Simulation summary

r2SCAN0 run on Mg2SnO4 (Cmc21) finished: mean atomic volume = 10 Å^3/atom
HSE06 run on AsN9 (P21/c) finished: mean atomic volume = 18 Å^3/atom
r²SCAN run on V4Pd5 (I4/mmm) finished: mean atomic volume = 14 Å^3/atom
r2SCAN+rVV10 run on NaCoAs (P4/nmm) finished: mean atomic volume = 17 Å^3/atom